With ωB97X-D3(BJ), we obtain for gaseous NbO⁺ (triplet, cation of: niobium monoxide) a Hirshfeld atomic charge of Nb of 1.27 e, a Hirshfeld atomic charge of O of -0.27 e, a Hirshfeld spin population ρ_spin(Nb) of 2.08 and a Hirshfeld spin population ρ_spin(O) of -0.08.
With ωB97X-D3(BJ), we obtain for gaseous Nb(NtBu)F (name: (tert-butylimido)fluoroniobium) a Hirshfeld atomic charge of Nb of 0.59 e, a total Hirshfeld charge of the NC(CH₃)₃ imido fragment of -0.27 e, a Hirshfeld atomic charge of F of -0.32 e, a Hirshfeld spin population ρ_spin(Nb) of 1.98, a net spin on the NC(CH₃)₃ ligand by Hirshfeld partitioning of -0.02 and a Hirshfeld spin population ρ_spin(F) of 0.04.
With ωB97X-D3(BJ), we obtain for gaseous NbO(NH2)⁺ (doublet, cation of: amidooxoniobium) a Hirshfeld atomic charge of Nb of 1.22 e, a Hirshfeld atomic charge of O of -0.27 e, a Hirshfeld fragment charge of the amide (NH2) ligand of 0.05 e, a Hirshfeld spin population ρ_spin(Nb) of 1.00, a Hirshfeld spin population ρ_spin(O) of -0.01 and a Hirshfeld spin density on the amido ligand of 0.01.
With ωB97X-D3(BJ), we obtain for gaseous NbO (name: niobium monoxide) a Hirshfeld atomic charge of Nb of 0.41 e, a Hirshfeld atomic charge of O of -0.41 e, a Hirshfeld spin population ρ_spin(Nb) of 3.05 and a Hirshfeld spin population ρ_spin(O) of -0.05.
Calculations on gaseous NbO(OH)3⁻ (doublet, anion of: trihydroxooxoniobium) with ωB97X-D3(BJ) yield a Hirshfeld atomic charge of Nb of 0.64 e, a Hirshfeld (stockholder) charge of the terminal O directly attached to the central Nb of -0.56 e, a Hirshfeld charge of the least positive hydroxo (OH) ligand of -0.37 e, a most positive Hirshfeld fragment charge of a hydroxo (OH) ligand of -0.33 e, a Hirshfeld spin population ρ_spin(Nb) of 0.85 and an unpaired spin population on the terminal O of the central Nb from Hirshfeld analysis of 0.00.
With ωB97X-D3(BJ), we obtain for gaseous NbBr4 (name: niobium tetrabromide) a Hirshfeld atomic charge of Nb of 0.55 e, a Hirshfeld charge on each Br atom of -0.14 e, a Hirshfeld spin population ρ_spin(Nb) of 0.79 and a Hirshfeld spin population ρ_spin of each Br of 0.05.
Calculations on gaseous Nb(NtBu)Br⁺ (doublet, cation of: bromo(tert-butylimido)niobium) with ωB97X-D3(BJ) yield a Hirshfeld atomic charge of Nb of 1.00 e, a total Hirshfeld charge of the NC(CH₃)₃ imido fragment of 0.04 e, a Hirshfeld atomic charge of Br of -0.04 e, a Hirshfeld spin population ρ_spin(Nb) of 1.03, a net spin on the NC(CH₃)₃ ligand by Hirshfeld partitioning of -0.05 and a Hirshfeld spin population ρ_spin(Br) of 0.02.
With ωB97X-D3(BJ), we obtain for gaseous NbO(OH)2⁺ (singlet, cation of: dihydroxooxoniobium) a Hirshfeld atomic charge of Nb of 1.38 e, a Hirshfeld (stockholder) charge of the terminal O directly attached to the central Nb of -0.28 e and a Hirshfeld partial charge of each hydroxide ligand of -0.05 e.
Calculations on gaseous Nb(NMe2)4 (name: tetrakis(dimethylamido)niobium) with ωB97X-D3(BJ) yield a Hirshfeld atomic charge of Nb of 0.73 e, a stockholder (Hirshfeld) charge on each dimethylamido ligand of -0.18 e, a Hirshfeld spin population ρ_spin(Nb) of 0.83 and a spin population on each dimethylamido group from Hirshfeld partitioning of 0.04.
With ωB97X-D3(BJ), we obtain for gaseous NbBr⁻ (sextet, anion of: niobium monobromide) (remark: a ground state's spin is unsure) a Hirshfeld atomic charge of Nb of -0.51 e, a Hirshfeld atomic charge of Br of -0.49 e, a Hirshfeld spin population ρ_spin(Nb) of 4.88 and a Hirshfeld spin population ρ_spin(Br) of 0.12.
With ωB97X-D3(BJ), we obtain for gaseous Nb(O)Me⁺ (doublet, cation of: methyloxoniobium) a Hirshfeld atomic charge of Nb of 1.30 e, a Hirshfeld atomic charge of O of -0.27 e, a q_Hirshfeld(CH₃) of -0.03 e, a Hirshfeld spin population ρ_spin(Nb) of 0.99, a Hirshfeld spin population ρ_spin(O) of -0.04 and a Hirshfeld spin population on the methyl ligand of 0.04.
Calculations on gaseous Nb(NtBu)H3⁻ (doublet, anion of: (tert-butylimido)trihydridoniobium) with ωB97X-D3(BJ) yield a Hirshfeld atomic charge of Nb of 0.29 e, a total Hirshfeld charge of the NC(CH₃)₃ imido fragment of -0.50 e, a lowest Hirshfeld charge q(H) of any H atom bonded only to the central Nb of -0.28 e, a highest Hirshfeld charge on a terminal H atom bonded to the central Nb of -0.25 e, a Hirshfeld spin population ρ_spin(Nb) of 0.93 and a net spin on the NC(CH₃)₃ ligand by Hirshfeld partitioning of -0.01.
Calculations on gaseous NbF5(OH2) (name: aquapentafluoroniobium) with ωB97X-D3(BJ) yield a Hirshfeld atomic charge of Nb of 1.05 e, a min. signed Hirshfeld charge on one F atom of -0.28 e, a highest Hirshfeld charge on any F atom of -0.22 e and a Hirshfeld charge on the aqua ligand of 0.23 e.
Calculations on gaseous Nb(OEt)4⁻ (singlet, anion of: tetraethoxoniobium) with ωB97X-D3(BJ) yield a Hirshfeld atomic charge of Nb of 0.48 e, a least positive Hirshfeld charge on one ethoxo ligand of -0.37 e and a most positive Hirshfeld charge on one ethoxo ligand of -0.36 e.
With ωB97X-D3(BJ), we obtain for gaseous Nb(NtBu)(NEt2)⁺ (doublet, rearranged, cation of: (tert-butylimido)(diethylamido)niobium) a Hirshfeld atomic charge of Nb of 0.83 e and a Hirshfeld spin population ρ_spin(Nb) of 1.00.
Calculations on gaseous Nb(NtBu)(NEt2)3⁺ (doublet, cation of: (tert-butylimido)tris(diethylamido)niobium (TBTDEN)) with ωB97X-D3(BJ) yield a Hirshfeld atomic charge of Nb of 0.77 e, a total Hirshfeld charge of the NC(CH₃)₃ imido fragment of -0.16 e, a least positive Hirshfeld charge on one diethylamido ligand of -0.01 e, a most positive Hirshfeld charge on one diethylamido ligand of 0.37 e, a Hirshfeld spin population ρ_spin(Nb) of -0.06 and a net spin on the NC(CH₃)₃ ligand by Hirshfeld partitioning of 0.12.
With ωB97X-D3(BJ), we obtain for gaseous NbI5⁻ (doublet, anion of: niobium pentaiodide) a Hirshfeld atomic charge of Nb of 0.36 e, a min. signed Hirshfeld charge on one I atom of -0.33 e, a highest Hirshfeld charge on any I atom of -0.21 e, a Hirshfeld spin population ρ_spin(Nb) of 0.83, a lowest Hirshfeld atomic spin density among the I atoms of -0.01 and a highest iodine atomic spin population (Hirshfeld) of 0.06.
Calculations on gaseous Nb(NtBu)H⁻ (quartet, anion of: (tert-butylimido)hydridoniobium) with ωB97X-D3(BJ) (remark: a ground state's spin is unsure) yield a Hirshfeld atomic charge of Nb of -0.10 e, a total Hirshfeld charge of the NC(CH₃)₃ imido fragment of -0.60 e, a Hirshfeld (stockholder) charge of the terminal H directly attached to the central Nb of -0.31 e, a Hirshfeld spin population ρ_spin(Nb) of 2.95, a net spin on the NC(CH₃)₃ ligand by Hirshfeld partitioning of 0.01 and an unpaired spin population on the terminal H of the central Nb from Hirshfeld analysis of 0.04.
With ωB97X-D3(BJ), we obtain for gaseous NbCl5⁻ (doublet, anion of: niobium pentachloride) a Hirshfeld atomic charge of Nb of 0.56 e, a min. signed Hirshfeld charge on one Cl atom of -0.37 e, a highest Hirshfeld charge on any Cl atom of -0.25 e, a Hirshfeld spin population ρ_spin(Nb) of 0.81, a lowest Hirshfeld atomic spin density among the Cl atoms of 0.00 and a highest chlorine atomic spin population (Hirshfeld) of 0.06.
Calculations on gaseous NbCl2⁺ (triplet, cation of: niobium dichloride) with ωB97X-D3(BJ) yield a Hirshfeld atomic charge of Nb of 1.01 e, a Hirshfeld charge on each Cl atom of -0.01 e, a Hirshfeld spin population ρ_spin(Nb) of 1.95 and a Hirshfeld spin population ρ_spin of each Cl of 0.02.
With ωB97X-D3(BJ), we obtain for gaseous Nb(O)Me2⁻ (triplet, anion of: dimethyloxoniobium) (remark: a ground state's spin is unsure) a Hirshfeld atomic charge of Nb of 0.40 e, a Hirshfeld atomic charge of O of -0.56 e, a q_Hirshfeld per Me ligand of -0.42 e, a Hirshfeld spin population ρ_spin(Nb) of 1.84, a Hirshfeld spin population ρ_spin(O) of -0.01 and a Hirshfeld spin on each CH₃ ligand of 0.08.
Calculations on gaseous NbH4⁻ (triplet, anion of: niobium tetrahydride) with ωB97X-D3(BJ) yield a Hirshfeld atomic charge of Nb of 0.10 e, a Hirshfeld charge on each H atom of -0.28 e, a Hirshfeld spin population ρ_spin(Nb) of 1.88 and a Hirshfeld spin population ρ_spin of each H of 0.03.
With ωB97X-D3(BJ), we obtain for gaseous Nb(NtBu)Cl2 (name: (tert-butylimido)dichloroniobium) a Hirshfeld atomic charge of Nb of 0.67 e, a total Hirshfeld charge of the NC(CH₃)₃ imido fragment of -0.18 e, a Hirshfeld charge on each Cl atom of -0.25 e, a Hirshfeld spin population ρ_spin(Nb) of 0.99, a net spin on the NC(CH₃)₃ ligand by Hirshfeld partitioning of -0.02 and a Hirshfeld spin population ρ_spin of each Cl of 0.01.
Calculations on gaseous Nb(O)Me3⁻ (doublet, anion of: trimethyloxoniobium) with ωB97X-D3(BJ) yield a Hirshfeld atomic charge of Nb of 0.62 e, a Hirshfeld atomic charge of O of -0.54 e, a q_Hirshfeld per Me ligand of -0.36 e, a Hirshfeld spin population ρ_spin(Nb) of 0.85, a Hirshfeld spin population ρ_spin(O) of 0.00 and a minimum Hirshfeld spin population of an individual coordinated methyl group of 0.03.
Calculations on gaseous Nb(O)H⁺ (doublet, cation of: hydridooxoniobium) with ωB97X-D3(BJ) yield a Hirshfeld atomic charge of Nb of 1.33 e, a Hirshfeld atomic charge of O of -0.23 e, a Hirshfeld atomic charge of H of -0.09 e, a Hirshfeld spin population ρ_spin(Nb) of 1.03, a Hirshfeld spin population ρ_spin(O) of -0.04 and a Hirshfeld spin population ρ_spin(H) of 0.02.
With ωB97X-D3(BJ), we obtain for gaseous NbCl5(OH2)⁻ (doublet, anion of: aquapentachloroniobium) a Hirshfeld atomic charge of Nb of 0.54 e, a min. signed Hirshfeld charge on one Cl atom of -0.38 e, a highest Hirshfeld charge on any Cl atom of -0.27 e, a Hirshfeld charge on the aqua ligand of 0.10 e, a Hirshfeld spin population ρ_spin(Nb) of 0.81 and a lowest Hirshfeld atomic spin density among the Cl atoms of 0.01.
Calculations on gaseous NbOBr3 (name: tribromooxoniobium) with ωB97X-D3(BJ) yield a Hirshfeld atomic charge of Nb of 0.72 e, a Hirshfeld atomic charge of O of -0.33 e and a Hirshfeld charge on each Br atom of -0.13 e.
With ωB97X-D3(BJ), we obtain for gaseous Nb(NtBu)(OH)⁻ (quartet, anion of: (tert-butylimido)(hydroxo)niobium) (remark: a ground state's spin is unsure) a Hirshfeld atomic charge of Nb of 0.03 e, a total Hirshfeld charge of the NC(CH₃)₃ imido fragment of -0.65 e, a hydroxo ligand Hirshfeld charge q(OH) of -0.37 e, a Hirshfeld spin population ρ_spin(Nb) of 2.94, a net spin on the NC(CH₃)₃ ligand by Hirshfeld partitioning of 0.03 and an OH ligand Hirshfeld spin population of 0.04.
Calculations on gaseous Nb(OEt)⁺ (quartet, cation of: ethoxoniobium) with ωB97X-D3(BJ) yield a Hirshfeld atomic charge of Nb of 0.92 e, a Hirshfeld fragment charge of the ethoxido ligand of 0.08 e, a Hirshfeld spin population ρ_spin(Nb) of 3.00 and an ethoxy group spin population (Hirshfeld) of 0.00.
With ωB97X-D3(BJ), we obtain for gaseous Nb(OEt)3⁺ (doublet, cation of: triethoxoniobium) a Hirshfeld atomic charge of Nb of 1.02 e, a Hirshfeld charge on each ethoxo ligand of -0.01 e, a Hirshfeld spin population ρ_spin(Nb) of 0.98 and a Hirshfeld spin population on each ethoxo ligand of 0.01.
With ωB97X-D3(BJ), we obtain for gaseous Nb(SH)3⁻ (doublet, rearranged, anion of: tris(sulfanyl)niobium) a Hirshfeld atomic charge of Nb of 0.35 e and a Hirshfeld spin population ρ_spin(Nb) of 0.87.